First-principles data

ωB97X-D3(BJ) gives gaseous LaMeCl2⁺ (doublet, cation of: dichloro(methyl)lanthanum) a Hirshfeld charge of the lanthanum atom of 1.21 e, a Hirshfeld fragment charge of the CH3 ligand of 0.21 e, a Hirshfeld charge per Cl atom of -0.21 e, a Hirshfeld spin population ρ_spin(La) of 0.13, a Hirshfeld spin population on the methyl ligand of 0.87 and a Hirshfeld atomic spin population of each Cl of 0.00.
ωB97X-D3(BJ) gives gaseous LaMe2⁻ (singlet, anion of: dimethyllanthanum) a Hirshfeld charge of the lanthanum atom of -0.13 e and a stockholder (Hirshfeld) charge on each methyl ligand of -0.43 e.